Calculated properties

r²SCAN run on a-InGaZnO (In:Ga:Zn = 10:1:1), O atom (bonded to 4 In; 3.37 Å from the defect) (the higher in coupling of 2 such) at an O vacancy (charge +2; the missing O was bonded to 2 In and 1 Zn; nearest metals In at 2.4 Å, Zn at 2.5 Å, In at 2.6 Å, In at 3.3 Å and In at 3.6 Å) (remark: such values missed their lab check; a learned potential made the glass; the structure isn't a minimum in HSE06; includes a lasting rearrangement of the glass) finished: NQCC C_Q for ¹⁷O = 1.95 MHz, EFG asymmetry parameter η = 0.30
r²SCAN run on a-InGaZnO (In:Ga:Zn = 4:1:1), O atom (bonded to 2 In and 1 Ga; 2.92 Å from the defect) at an O vacancy with one H 4.1 Å away (charge -1; as H on metal; the missing O was bonded to 3 In and 1 Ga; the metals nearest to the vacant site are In at 1.6 Å, In at 1.7 Å, In at 2.5 Å, In at 3.3 Å and In at 3.4 Å) (remark: such values missed their lab check; a learned potential made the glass; it may ionize in a larger cell; metals trap two of the electrons, and in HSE06 such forms are almost never as stable as charge +1) finished: NQCC C_Q for ¹⁷O = 4.50 MHz, EFG asymmetry parameter η = 0.58
HSE06 on r2SCAN geometries run on amorphous Ga-Zn oxide (Ga:Zn = 2:1), O atom (bonded to 2 Ga and 1 Zn; 3.73 Å from the defect) at an O vacancy (charge +2; the missing O was bonded to 3 Ga; nearest metals Ga at 2.5 Å, Ga at 3.3 Å, Zn at 3.3 Å, Zn at 3.4 Å and Ga at 3.5 Å) (remark: such values missed their lab check; a learned potential made the glass; includes a lasting rearrangement of the glass) finished: NQCC C_Q for ¹⁷O = 6.30 MHz
r²SCAN run on amorphous Ga2O3, O atom (bonded to 4 Ga; 2.93 Å from the defect) at interstitial H (charge +1; as a hydroxyl; nearest metals Ga at 2.5 Å, Ga at 2.5 Å, Ga at 2.6 Å, Ga at 2.8 Å and Ga at 2.8 Å) (remark: such values missed their lab check; a learned potential made the glass) finished: NQCC C_Q for ¹⁷O = -1.90 MHz, EFG asymmetry parameter η = 0.53
LAK on r2SCAN geometries run on amorphous In-Zn oxide (In:Zn = 2:1), O atom (bonded to 3 In and 1 Zn; to 3 In without the defect; 2.76 Å from the defect) at interstitial H (charge -1; as a hydroxyl; nearest metals Zn at 2.4 Å, In at 2.5 Å, Zn at 2.8 Å, Zn at 2.8 Å and Zn at 2.9 Å) (remark: such values missed their lab check; a learned potential made the glass; it may ionize in a larger cell; metals trap two of the electrons, and in HSE06 such forms are almost never as stable as charge +1; includes a lasting rearrangement of the glass) finished: NQCC C_Q for ¹⁷O = 2.67 MHz
r²SCAN run on amorphous In-Zn-O with In:Zn = 1:2, O atom (bonded to 2 In and 1 Zn at 1.89 to 2.09 Å), quenched structure 5, no defects (remark: such values missed their lab check; a learned potential made the glass) finished: NQCC C_Q for ¹⁷O = 4.61 MHz, EFG asymmetry parameter η = 0.19
HSE06 on r2SCAN geometries run on amorphous In-Zn-O with In:Zn = 5:1, O atom (bonded to 3 In and 1 Zn; 2.91 Å from the defect) at an O vacancy (charge +2; the missing O was bonded to 3 In; nearest metals In at 2.3 Å, In at 2.5 Å, In at 3.0 Å, In at 3.6 Å and In at 3.7 Å) (remark: such values missed their lab check; a learned potential made the glass; includes a lasting rearrangement of the glass; the sign means little, as η is near 1) finished: NQCC C_Q for ¹⁷O = -2.26 MHz
r²SCAN run on amorphous In-Ga oxide (In:Ga = 1:1), O atom (bonded to 1 In and 2 Ga; 2.64 Å from the defect) at an O vacancy with one H 2.1 Å away (charge -1; as H on metal; the missing O was bonded to 3 Ga; the metals nearest to the vacant site are Ga at 1.7 Å, In at 1.7 Å, Ga at 2.7 Å, Ga at 3.3 Å and Ga at 3.4 Å) (remark: such values missed their lab check; a learned potential made the glass; metals trap two of the electrons, and in HSE06 such forms are almost never as stable as charge +1; includes a lasting rearrangement of the glass) finished: NQCC C_Q for ¹⁷O = 4.76 MHz, EFG asymmetry parameter η = 0.51
r²SCAN run on a-InGaZnO (In:Ga:Zn = 3:2:1), O atom (neighbours Ga at 1.95 Å (which has 4 O), Zn at 2.04 Å (4 O), In at 2.20 Å (5 O), In at 2.29 Å (7 O); 2.91 Å from the defect) at an O vacancy holding one H (charge -1; as H on metal; the missing O was bonded to 1 In, 1 Ga and 2 Zn; nearest metals Ga at 1.8 Å, Zn at 1.8 Å, In at 2.4 Å, Zn at 2.4 Å and Ga at 2.6 Å) (remark: such values missed their lab check; a learned potential made the glass; it may ionize in a larger cell; metals trap two of the electrons, and in HSE06 such forms are almost never as stable as charge +1; the sign means little, as η is near 1) finished: NQCC C_Q for ¹⁷O = 3.02 MHz, EFG asymmetry parameter η = 0.90
LAK on r2SCAN geometries run on amorphous In-Zn oxide (In:Zn = 1:5), O atom (bonded to 1 In and 3 Zn; 3.03 Å from the defect) at an O vacancy (charge +2; the missing O was bonded to 2 In and 2 Zn; nearest metals In at 2.2 Å, Zn at 2.2 Å, In at 2.4 Å, Zn at 2.5 Å and Zn at 3.2 Å) (remark: such values missed their lab check; a learned potential made the glass; the structure isn't a minimum in HSE06) finished: NQCC C_Q for ¹⁷O = -1.58 MHz
HSE06 on r2SCAN geometries run on amorphous In-Ga-O with In:Ga = 1:2, O atom (bonded to 2 In and 2 Ga at 1.85 to 2.21 Å), quenched structure 5, no defects (remark: such values missed their lab check; a learned potential made the glass) finished: NQCC C_Q for ¹⁷O = -2.17 MHz
r²SCAN run on a-InGaZnO (In:Ga:Zn = 4:2:3), O atom (bonded to 1 In and 2 Zn; 2.88 Å from the defect) at an O vacancy with one H 3.4 Å away (charge -1; as H on metal; the missing O was bonded to 1 In, 1 Ga and 2 Zn; the metals nearest to the vacant site are In at 1.4 Å, In at 2.1 Å, In at 2.1 Å, Zn at 3.0 Å and Ga at 3.4 Å) (remark: such values missed their lab check; a learned potential made the glass; metals trap two of the electrons, and in HSE06 such forms are almost never as stable as charge +1) finished: NQCC C_Q for ¹⁷O = 4.35 MHz, EFG asymmetry parameter η = 0.24
LAK on r2SCAN geometries run on a-InGaZnO (In:Ga:Zn = 1:4:1), O atom (bonded to 2 Ga and 1 Zn; 2.37 Å from the defect) at interstitial H (charge -1; as a hydroxyl; nearest metals Ga at 2.4 Å, Ga at 2.6 Å, Zn at 2.7 Å, Ga at 2.8 Å and In at 3.0 Å) (remark: such values missed their lab check; a learned potential made the glass; it may ionize in a larger cell; metals trap two of the electrons, and in HSE06 such forms are almost never as stable as charge +1) finished: NQCC C_Q for ¹⁷O = 4.23 MHz
r²SCAN run on amorphous Ga-Zn-O with Ga:Zn = 5:1, O atom (bonded to 3 Ga; 3.81 Å from the defect) at interstitial H (charge -1; as H on metal; nearest metals Ga at 1.7 Å, Ga at 1.9 Å, Ga at 2.7 Å, Ga at 3.3 Å and Ga at 3.4 Å) (remark: such values missed their lab check; a learned potential made the glass; usually not the lowest form at this charge) finished: NQCC C_Q for ¹⁷O = 5.74 MHz, EFG asymmetry parameter η = 0.67
LAK on r2SCAN geometries run on a-InGaZnO (In:Ga:Zn = 3:1:1), O atom (bonded to 3 In and 1 Zn; 3.59 Å from the defect) at an O vacancy with one H 2.9 Å away (charge -1; as H on metal; the missing O was bonded to 2 In, 1 Ga and 1 Zn; the metals nearest to the vacant site are In at 1.4 Å, Ga at 1.7 Å, In at 2.5 Å, Zn at 2.5 Å and In at 3.6 Å) (remark: such values missed their lab check; a learned potential made the glass; metals trap two of the electrons, and in HSE06 such forms are almost never as stable as charge +1; the sign means little, as η is near 1) finished: NQCC C_Q for ¹⁷O = 2.60 MHz
HSE06 on r2SCAN geometries run on a-InGaZnO (In:Ga:Zn = 1:2:1), O atom (bonded to 1 In, 1 Ga and 1 Zn at 1.79 to 2.14 Å), quenched structure 6, no defects (remark: such values missed their lab check; a learned potential made the glass) finished: NQCC C_Q for ¹⁷O = 6.02 MHz
LAK on r2SCAN geometries run on amorphous In-Ga-Zn oxide (In:Ga:Zn = 2:1:2), O atom (bonded to 2 In and 1 Zn; 3.95 Å from the defect) at interstitial H (charge -1; as a hydroxyl; nearest metals In at 2.6 Å, In at 2.7 Å, Ga at 2.7 Å, In at 2.8 Å and In at 3.0 Å) (remark: such values missed their lab check; a learned potential made the glass; it may ionize in a larger cell; metals trap two of the electrons, and in HSE06 such forms are almost never as stable as charge +1; includes a lasting rearrangement of the glass) finished: NQCC C_Q for ¹⁷O = 4.41 MHz
r²SCAN run on amorphous InGaZnO4 (cooled at 3 K/ps), O atom (bonded to 2 Ga and 1 Zn; 2.61 Å from the defect) at an O vacancy holding one H (charge -1; as H on metal; the missing O was bonded to 2 Ga and 2 Zn; nearest metals Ga at 1.6 Å, Zn at 1.7 Å, Zn at 2.0 Å, Ga at 2.5 Å and Zn at 3.4 Å) (remark: such values missed their lab check; a learned potential made the glass; it may ionize in a larger cell; metals trap two of the electrons, and in HSE06 such forms are almost never as stable as charge +1) finished: NQCC C_Q for ¹⁷O = 3.83 MHz, EFG asymmetry parameter η = 0.14
r²SCAN run on amorphous In-Ga-Zn oxide (In:Ga:Zn = 5:1:3), O atom (bonded to 3 In and 1 Ga; to 2 In and 1 Ga without the defect; 3.03 Å from the defect) at interstitial H (charge -1; as H on metal; nearest metals Zn at 1.7 Å, In at 1.9 Å, Zn at 2.5 Å, Ga at 2.9 Å and In at 3.2 Å) (remark: such values missed their lab check; a learned potential made the glass; usually not the lowest form at this charge) finished: NQCC C_Q for ¹⁷O = 3.92 MHz, EFG asymmetry parameter η = 0.72
HSE06 on r2SCAN geometries run on amorphous In-Ga-O with In:Ga = 1:5, O atom (bonded to 1 In and 2 Ga; to 1 In and 1 Ga without the defect; 3.83 Å from the defect) at interstitial H (charge -1; as a hydroxyl; nearest metals Ga at 2.6 Å, In at 2.7 Å, Ga at 2.8 Å, Ga at 2.9 Å and Ga at 3.2 Å) (remark: such values missed their lab check; a learned potential made the glass; metals trap two of the electrons, and in HSE06 such forms are almost never as stable as charge +1; includes a lasting rearrangement of the glass) finished: NQCC C_Q for ¹⁷O = 6.10 MHz
r²SCAN run on amorphous In-Ga-Zn oxide (In:Ga:Zn = 2:3:1), O atom (bonded to 2 In and 2 Ga at 1.97 to 2.22 Å), defect-free, quenched sample 5 (remark: such values missed their lab check; a learned potential made the glass) finished: NQCC C_Q for ¹⁷O = 2.60 MHz, EFG asymmetry parameter η = 0.54
LAK on r2SCAN geometries run on amorphous Ga-Zn-O with Ga:Zn = 1:5, O atom (bonded to 1 Ga and 3 Zn; 2.89 Å from the defect) at an O vacancy with one H 2.3 Å away (charge -1; as H on metal; the missing O was bonded to 1 Ga and 3 Zn; the metals nearest to the vacant site are Zn at 1.3 Å, Ga at 1.5 Å, Zn at 2.0 Å, Zn at 2.4 Å and Zn at 3.5 Å) (remark: such values missed their lab check; a learned potential made the glass; metals trap two of the electrons, and in HSE06 such forms are almost never as stable as charge +1) finished: NQCC C_Q for ¹⁷O = -1.80 MHz
HSE06 on r2SCAN geometries run on amorphous Ga-Zn-O with Ga:Zn = 1:1, O atom (bonded to 1 Ga and 2 Zn at 1.86 to 1.93 Å), quenched structure 4, no defects (remark: such values missed their lab check; a learned potential made the glass) finished: NQCC C_Q for ¹⁷O = 4.96 MHz
LAK on r2SCAN geometries run on a-InGaZnO (In:Ga:Zn = 1:1:2), O atom (bonded to 1 In and 2 Zn; 3.21 Å from the defect) at interstitial H (charge +1; as a hydroxyl; nearest metals Ga at 2.5 Å, Zn at 2.6 Å, Ga at 2.7 Å, In at 2.7 Å and In at 2.8 Å) (remark: such values missed their lab check; a learned potential made the glass; includes a lasting rearrangement of the glass) finished: NQCC C_Q for ¹⁷O = 1.07 MHz
LAK on r2SCAN geometries run on amorphous In-Ga-O with In:Ga = 3:1, O atom (bonded to 3 In and 1 Ga; 3.99 Å from the defect) at interstitial H (charge +1; as a hydroxyl; nearest metals Ga at 2.4 Å, In at 2.6 Å, In at 2.7 Å, In at 3.4 Å and In at 3.6 Å) (remark: such values missed their lab check; a learned potential made the glass) finished: NQCC C_Q for ¹⁷O = 2.15 MHz
LAK on r2SCAN geometries run on amorphous In-Zn-O with In:Zn = 1:3, O atom (bonded to 2 In and 2 Zn; 3.73 Å from the defect) at an O vacancy holding one H (charge -1; as H on metal; the missing O was bonded to 3 In and 1 Zn; nearest metals Zn at 1.8 Å, In at 1.9 Å, Zn at 2.0 Å, In at 2.8 Å and In at 3.7 Å) (remark: such values missed their lab check; a learned potential made the glass; it may ionize in a larger cell; metals trap two of the electrons, and in HSE06 such forms are almost never as stable as charge +1; includes a lasting rearrangement of the glass) finished: NQCC C_Q for ¹⁷O = -1.85 MHz
r²SCAN run on a-InGaZnO (In:Ga:Zn = 3:1:2), O atom (bonded to 1 In, 1 Ga and 1 Zn; 2.86 Å from the defect) at an O vacancy (charge +2; the missing O was bonded to 1 In, 2 Ga and 1 Zn; nearest metals Zn at 2.2 Å, Ga at 2.3 Å, Ga at 2.4 Å, In at 2.5 Å and Zn at 3.4 Å) (remark: such values missed their lab check; a learned potential made the glass) finished: NQCC C_Q for ¹⁷O = 4.96 MHz, EFG asymmetry parameter η = 0.54
r²SCAN run on amorphous In-Ga-O with In:Ga = 2:1, O atom (bonded to 2 In and 1 Ga; 3.69 Å from the defect) at interstitial H (charge -1; as a hydroxyl; nearest metals In at 2.6 Å, In at 2.8 Å, In at 2.8 Å, In at 2.8 Å and Ga at 2.8 Å) (remark: such values missed their lab check; a learned potential made the glass; metals trap two of the electrons, and in HSE06 such forms are almost never as stable as charge +1; includes a lasting rearrangement of the glass) finished: NQCC C_Q for ¹⁷O = 4.90 MHz, EFG asymmetry parameter η = 0.71
r²SCAN run on a-InGaZnO (In:Ga:Zn = 2:1:1), O atom (bonded to 2 In and 1 Ga; 3.64 Å from the defect) at an O vacancy (charge +2; the missing O was bonded to 3 In and 1 Zn; nearest metals In at 2.2 Å, In at 2.4 Å, In at 2.4 Å, Zn at 2.9 Å and Ga at 3.5 Å) (remark: such values missed their lab check; a learned potential made the glass; includes a lasting rearrangement of the glass) finished: NQCC C_Q for ¹⁷O = 3.69 MHz, EFG asymmetry parameter η = 0.50
HSE06 on r2SCAN geometries run on a-InGaZnO (In:Ga:Zn = 1:3:6), O atom (bonded to 1 Ga and 3 Zn at 1.85 to 2.45 Å), quenched structure 8, no defects (remark: such values missed their lab check; a learned potential made the glass) finished: NQCC C_Q for ¹⁷O = 2.70 MHz
HSE06 on r2SCAN geometries run on amorphous Ga-Zn-O with Ga:Zn = 1:2, O atom (bonded to 1 Ga and 3 Zn; 2.51 Å from the defect) at interstitial H (charge +1; as a hydroxyl; nearest metals Zn at 2.5 Å, Zn at 2.5 Å, Zn at 2.5 Å, Zn at 2.8 Å and Zn at 2.8 Å) (remark: such values missed their lab check; a learned potential made the glass) finished: NQCC C_Q for ¹⁷O = -2.98 MHz
HSE06 on r2SCAN geometries run on a-InGaZnO (In:Ga:Zn = 2:1:3), O atom (bonded to 1 In and 3 Zn; 3.34 Å from the defect) at an O vacancy (charge 0; the missing O was bonded to 1 In and 3 Zn; nearest metals In at 1.4 Å, Zn at 1.9 Å, Zn at 2.0 Å, Zn at 2.2 Å and Zn at 3.2 Å) (remark: such values missed their lab check; a learned potential made the glass; the sign means little, as η is near 1) finished: NQCC C_Q for ¹⁷O = -0.95 MHz